monoclinic barium cobalt nitride (Ba2CoN2) (space group C2/m) by PBEsol => lowest Γ-point phonon frequency excluding acoustic modes (imaginary reported as negative) 65.85 cm^-1
tetragonal YCu2Ga2 intermetallic (space group P4/nmm) by LDA => lowest Γ-point phonon frequency excluding acoustic modes (imaginary reported as negative) 64.60 cm^-1
trigonal Ca2Cu3 intermetallic (space group P-3m1) by vdW-DF-cx => lowest Γ-point phonon frequency excluding acoustic modes (imaginary reported as negative) 85.50 cm^-1
triclinic Zn7Ga3 intermetallic (space group P-1) by PBEsol => lowest Γ-point phonon frequency excluding acoustic modes (imaginary reported as negative) 59.82 cm^-1
orthorhombic FePd6Au5 intermetallic (space group Cmmm) by SevenNet-0 (machine-learned potential) => lowest Γ-point phonon frequency excluding acoustic modes (imaginary reported as negative) 54.80 cm^-1
rhombohedral zirconium titanium vanadium nitride (Zr2TiVN4) (space group R3m) by PET-OMAD-S (machine-learned potential) => lowest Γ-point phonon frequency excluding acoustic modes (imaginary reported as negative) 134.6 cm^-1
hexagonal magnesium iridium platinum silicide (Mg4IrPtSi2) (space group P-6m2) by PET-OMat-S (machine-learned potential) => lowest Γ-point phonon frequency excluding acoustic modes (imaginary reported as negative) 79.38 cm^-1
Fe4Ni5 (space group I4/mmm) by PBEsol => lowest Γ-point phonon frequency excluding acoustic modes (imaginary reported as negative) 156.8 cm^-1
tetragonal Zr3In2Al intermetallic (space group P4/mmm) by PBEsol => lowest Γ-point phonon frequency excluding acoustic modes (imaginary reported as negative) 78.28 cm^-1
tetragonal TiV intermetallic (space group P4/nmm) by MEAM (force field) => lowest Γ-point phonon frequency excluding acoustic modes (imaginary reported as negative) 199.9 cm^-1
tetragonal Y4HfRh5 intermetallic (space group P4/mmm) by MACE-MPA-0 (machine-learned potential) => lowest Γ-point phonon frequency excluding acoustic modes (imaginary reported as negative) 37.02 cm^-1
trigonal rubidium lithium palladium fluoride (RbLiPdF6) (space group P312) by WC => lowest Γ-point phonon frequency excluding acoustic modes (imaginary reported as negative) 59.15 cm^-1
tetragonal AgCuZn2 intermetallic (space group I-4m2) by PBEsol => lowest Γ-point phonon frequency excluding acoustic modes (imaginary reported as negative) 83.20 cm^-1
monoclinic Sr4Mg3Zn2 intermetallic (space group C2/m) by PBEsol => lowest Γ-point phonon frequency excluding acoustic modes (imaginary reported as negative) 51.77 cm^-1
orthorhombic vanadium germanide (V5Ge) (space group Cmmm) by MACE-MPA-0 (machine-learned potential) => lowest Γ-point phonon frequency excluding acoustic modes (imaginary reported as negative) 118.7 cm^-1
monoclinic cesium tin mercury telluride (Cs2SnHg2Te4) (space group C2/m) by PBEsol => lowest Γ-point phonon frequency excluding acoustic modes (imaginary reported as negative) 28.58 cm^-1